Simulation summary

ωB97M-V//ωB97X-D3(BJ) gives the gas-phase dissociative electron attachment e⁻ + AlMe(iPr) → AlMe + iPr⁻ (remark: not checked against measurements) a thermochemical threshold energy at 0 K of 1.58 eV.
r2SCAN predicts that an O atom (bonded to 2 In and 2 Ga; 4.00 Å from the defect) at interstitial H (charge +1; as a hydroxyl; nearest metals Ga at 2.4 Å, Zn at 2.8 Å, In at 2.8 Å, In at 3.4 Å and In at 3.5 Å) in amorphous In-Ga-Zn oxide (In:Ga:Zn = 2:3:1) (remark: such values missed their lab check; a learned potential made the glass) has a quadrupole coupling C_Q of ¹⁷O of -2.89 MHz and a field-gradient asymmetry η of 0.68.
HSE06 on r2SCAN geometries predicts that an O atom (bonded to 1 In and 3 Zn; 2.72 Å from the defect) at an O vacancy (charge 0; the missing O was bonded to 2 In and 2 Zn; nearest metals Zn at 1.6 Å, In at 1.7 Å, In at 2.4 Å, Zn at 2.4 Å and Zn at 3.7 Å) in a-InGaZnO (In:Ga:Zn = 2:1:3) (remark: such values missed their lab check; a learned potential made the glass) has a quadrupole coupling C_Q of ¹⁷O of -2.45 MHz.
TASK predicts that O vacancy with added S near the amorphous SiO2/amorphous InGaZnO4 interface (model 2) (d_int = 0.4 Å (in a-SiO2, from interface #1)) (remark: one site in one model; a metastable level in HSE06; includes a wider rearrangement of the stack; the same calculation in HSE06 missed its lab check) has a transition level above valence band of amorphous InGaZnO4 (+3/+2) of 0.52 eV and a transition level above valence band of amorphous InGaZnO4 (+2/+1) of 0.17 eV.
B2GP-PLYP-D3(BJ)//ωB97X-D3(BJ) gives the gas-phase dissociative electron attachment e⁻ + WO2H(OiPr) → WO2H + OiPr⁻ (remark: not checked against measurements) a thermochemical threshold energy at 0 K of 3.53 eV.
PBE0-D3(BJ)/SMD//B3LYP-D4 with no outer waters gives the aqueous conversion of [TaO(C4H5O4)(OH)2(H2O)2] (distorted octahedral, singlet, ligand bound by 1 carboxyl O, protonated at carboxyl O) to [Ta(C4H5O4)(OH)4] (octahedral, singlet, ligand bound by 2 carboxyl O, protonated at carboxyl O) (balanced by liquid water; ligand, in any protonation state: succinate) (remark: not checked against measurements) a standard Gibbs energy change at 25 °C of 6.1 kJ/mol.
rev-vdW-DF2//r2SCAN+rVV10 gives the reaction O-H* + SiH2(NEt2)2 → O-SiH2(NEt2)* + HNEt2 (first ligand exchange) on hydroxylated monoclinic ZrO2(-111), with 4.5 bridging OH per nm² (1.33 nm² cell) (remark: not checked against measurements; the by-product is still bonded) a reaction energy (from the separated reactants to the adsorbed products, before desorption) of -1.19 eV and a desorption energy of the gaseous product of 0.82 eV.
r2SCAN with HSE06 band edges gives P on Zr's site in ZrSiO4 [I41/amd] (remark: a charge may not be stable; the carriers may be the host's own; a further charge may be stable; this method missed its lab check) a lowest stable charge of -3 e.
HSE06 + Boltzmann transport with a constant mean free path gives the rubidium telluride RbTe6 [C2/c] (r2SCAN-optimized geometry with lattice parameters b < a < c) (remark: the same calculation in r2SCAN missed its lab check; without dispersion, so weakly bound layers or chains may lie too far apart; so anisotropic that a polycrystal's value can lie far from the mean; numerically unsure, as it hardly conducts in one direction) an apparent carrier density from the size of the mean Hall coefficient at 295 K of 0.115 ×10²² cm⁻³.
LAK on r2SCAN geometries gives an O atom (of a hydroxyl; neighbours In at 2.09 Å (which has 5 O), Zn at 2.09 Å (4 O), In at 2.27 Å (6 O); H at 1.001 Å; 1.0 Å from the defect) at interstitial H (charge +1; as a hydroxyl; nearest metals In at 2.4 Å, In at 2.7 Å, Zn at 2.8 Å, Ga at 2.8 Å and In at 2.9 Å) in amorphous-phase InGaZnO4 (remark: such values missed their lab check; a learned potential made the glass) a quadrupole coupling C_Q of ¹⁷O of -4.36 MHz and a field-gradient asymmetry η of 0.59.
ωB97X-D3(BJ) predicts that gaseous TaCl4(NHMe)⁻ (doublet, anion of: tetrachloro(methylamido)tantalum) has a shortest Ta-Cl distance (center to ligand) of 2.361 Å, a longest Ta-Cl distance (center to ligand) of 2.435 Å, a Ta-N distance of 1.960 Å, a smallest Cl-Ta-Cl angle of 90 degrees, a largest Cl-Ta-Cl angle of 179 degrees and a smallest Cl-Ta-N angle of 86 degrees.
PBEsol gives substitutional Ge on the Mo site (Ge_Mo) in α-molybdenum disilicide [I4/mmm] (remark: not checked against measurements) a change in formation energy at a hydrostatic volume change of -1.5% of 163 meV, a change in formation energy at a hydrostatic volume change of +1.5% of -170 meV, a change in formation energy at -2% biaxial strain in the (001) plane of 374 meV, a change in formation energy at +2% biaxial strain in the (001) plane of -554 meV, a change in formation energy at -1% strain under uniaxial stress along [100] of 68 meV and a change in formation energy at +1% strain under uniaxial stress along [100] of -100 meV.
rev-vdW-DF2 predicts that the dissociation of Al(CH3CH(CH2)CH3)3Cl* into Al(CH3CH(CH2)CH3)2Cl* and CH3CH(CH2)CH3* on Al/Sc-terminated Al3Sc(111) has a Al-C distance in the transition state (breaking bond) of 3.17 Å, a magnitude of the transition state's imaginary frequency (rigid slab) of 45 cm-1, a net Bader charge on the adsorbate in the transition state of -0.96 e and a zero-point correction to the forward barrier of 0.01 eV.
ωB97X-D3(BJ) gives the transition state of the gas-phase ligand exchange TiCl4 + SiH3N(CH3)2 → Ti(N(CH3)2)Cl3 + SiH3Cl (on the singlet potential energy surface) a Si-Cl distance (forming bond) of 2.26 Å and a Si-Cl Mayer bond order (forming bond) of 0.69.
HSE06 + Boltzmann transport with a constant relaxation time predicts that Hg (mercury) [R-3m] (after r2SCAN structural relaxation) (remark: the same calculation in r2SCAN missed its lab check on Hall coefficients for a constant mean free path; the lattice has imaginary phonons at 295 K in one or more functionals) has an ordinary weak-field Hall coefficient at 295 K (negative if electron-like) (field along a) of -0.730 ×10⁻¹⁰ m³/C, an ordinary weak-field Hall coefficient at 295 K (negative if electron-like) (field along c) of -0.528 ×10⁻¹⁰ m³/C and an ordinary weak-field Hall coefficient at 295 K (negative if electron-like) (averaged over directions) of -0.663 ×10⁻¹⁰ m³/C.
optB88-vdW//rev-vdW-DF2 predicts that decomposition of adsorbed CH3C(CH)O to adsorbed CH3CO and adsorbed CH on the W(110) surface (remark: the same calculation in rev-vdW-DF2 missed its lab check) has an activation barrier from the adsorbed reactant of 0.51 eV.
r2SCAN+rVV10 gives wurtzite AlN with Be on 12.5% of the cation sites and Hf on 12.5% of the cation sites (stress-free, one quasi-random Al36Be6Hf6N48 cell) (remark: this method missed its lab check) an optical permittivity perpendicular to c of 4.71 and an optical permittivity along c of 4.96.
rev-vdW-DF2 predicts that the reaction 1/2 [RhCl(PF3)2]2(g) + 4/3 AlH3(N(CH3)3)(g) → RhAl(s) + 1/3 AlCl3(g) + 4/3 N(CH3)3(g) + 2 PF3(g) + 2 H2(g) (remark: this method missed its lab check, putting depositions too far uphill) has an electronic reaction energy of -2.06 eV, a reaction free energy with each gas at 1 bar (200 °C) of -4.80 eV, a reaction free energy with each gas at 1 bar (300 °C) of -5.32 eV and a reaction free energy with each gas at 1 bar (400 °C) of -5.84 eV.
transition-state theory on ωB97M-V//r2SCAN+rVV10 gives the reaction [I]* + HfCp(NMe2)3 → NMe2* + [I]Hf(C5H5)(NMe2)2 (HfCp(NMe2)3 = (cyclopentadienyl)tris(dimethylamido)hafnium) at a full inhibitor layer of iodoethane (bound by EtI → C2H5* + I*; 1.7 per nm²), less one molecule per cell, on amorphous HfO2 surface bearing 6.7 OH groups per nm² (at a gas pressure of 10 Pa, in a 1.19 nm² simulation cell) (remark: not checked against measurements; in the adsorbed product the ligand only bridges to the surface; one patch of a glass that a learned potential made; other bonds change too; with estimated vibrations) a log10 of the net rate per site in s⁻¹, ignoring competing reactions (150 °C) of -9.1, a log10 of the net rate per site in s⁻¹, ignoring competing reactions (250 °C) of -6.6 and a log10 of the net rate per site in s⁻¹, ignoring competing reactions (350 °C) of -6.0.
ωB97M-V//ωB97X-D3(BJ) gives the gas-phase dissociative ionization e⁻ + GeCl4(NHMe2) → GeCl3(NHMe2)⁺ + Cl + 2 e⁻ (remark: not checked against measurements) a thermochemical threshold energy at 0 K of 9.38 eV.
ωB97M-V//ωB97X-D3(BJ) predicts that gaseous Ta(NtBu)Br2⁻ (singlet, anion of: dibromo(tert-butylimido)tantalum) (remark: a ground state's spin is unsure; spin-contaminated) has an electronic energy of the triplet relative to the singlet of 0.14 eV.
harmonic transition-state theory on rev-vdW-DF2 predicts that the reaction Ir(acac)3* + O* → Ir(acac)2* + CH3C(O)2CHC(CH3)O* on Ir(211) (acac: acetylacetonate) (remark: this method missed its lab check on barriers; the path may rise further; only an estimate, as no saddle converged; further bonds break past the saddle) has a log10 of the forward rate constant in s⁻¹ (200 °C, per site at unit coverages) of -11.6, a log10 of the forward rate constant in s⁻¹ (300 °C, per site at unit coverages) of -7.4, a log10 of the forward rate constant in s⁻¹ (400 °C, per site at unit coverages) of -4.5 and a log10 of the backward rate constant in s⁻¹ (300 °C, per site at unit coverages) of -26.5.
RPBE//rev-vdW-DF2 gives the reaction CH3C(CH)CH3* → CH3C(C)CH3* + H* on Al-terminated Al3Ti(110) an activation barrier from the adsorbed reactant of 0.57 eV.
r2SCAN predicts that Al diffusing by the vacancy mechanism in TaC (tantalum carbide) [Fm-3m] (Ta-site substitutional–vacancy pair, vacancy also on the Ta site) (remark: not checked against measurements) has a solute-vacancy binding energy (positive if they attract) of -0.08 eV.